ordered In0.5Al0.5Sb(11-20) surface (R3m), 6.8 Å film | PBE0@PBE | electron affinity χ: 4.12 eV
Ni4GeSi (Pmn21) | PBEsol | average DOS within approximately ±0.4 eV of the Fermi level: 0.435 states/eV per atom
Ni2AsSb (P-6m2), (11-20) surface, 5.6 Å film | r2SCAN | average DOS within approximately ±0.2 eV of the Fermi level: 0.645 states/eV per atom
fcc nickel(110) surface, 18.4 Å film | MEAM (force field) | surface energy: 2.18 J/m2; vs expt.: Ni (Fm-3m): mean surface energy = 1.86 J/m² (in ultra high vacuum or helium)
ordered PdSi0.75Ge0.25 (R3) | r2SCAN (remark: doubtful: it includes the strain energy of another functional's geometry) | formation energy from the elements: -0.28 eV per atom
ordered Hf0.8Zr0.2Se2 (C2/m) | PBE+D3(BJ) | formation energy from the elements: -1.34 eV per atom
Ti2CSn MAX phase, neutral Sn vacancy defect (Vac_Sn), 32-atom cell, from the pure elements | SevenNet-l3i5 (machine-learned potential) | E_f: 1.60 eV
GaIn2P3(11-20) surface (P3m1), 8.1 Å film | r2SCAN | electron affinity χ: 3.87 eV
wurtzite magnesium telluride(10-10) surface (P63mc), 4.0 Å film | HSE06@PBE | calculated Eg: 3.65 eV; vs expt.: bulk MgTe (β, wurtzite, P63mc): band gap = 3.49 eV (direct)
Ru2TiWO8 (Cmm2), F dopant on an O site (F_O) (site 1 of 4), 12.5% F | PBE | length of lattice vector a: 6.667 Å | unit-cell parameter b: 6.954 Å | unit-cell parameter c: 5.787 Å | mean distance between the dopant and its 3 nearest neighbours: 2.196 Å | ΔV/V (per-atom volumes): 2.793 %
ordered Cs0.5Rb0.5CuO2(010) surface (Amm2), 7.6 Å film | rSCAN (remark: doubtful: it includes the strain energy of another functional's geometry) | surface energy: 0.24 J/m2
ordered InP0.5Sb0.5, (11-20) thin film, about 9 Å thick ({110} on the underlying cubic axes) | PBE+D4 | valence band maximum below the vacuum level: 4.85 eV
ordered Sc0.5Al0.5N (P4/mmm) | r2SCAN | average volume per atom: 10.0 Å³/atom
H4MgZnO4 (C2/m) | PBE+D3(BJ) | compression modulus: 57 GPa
ordered W0.5Mo0.5O3 (Pmc21), two-dimensional (2D) nanosheet, 2 layers | HSE06@PBE (remark: doubtful) | valence band maximum below the vacuum level: 9.96 eV
chalcopyrite copper gallium selenide(110) surface (I-42d), 4.0 Å film | PBE+U | valence band maximum below the vacuum level: 5.96 eV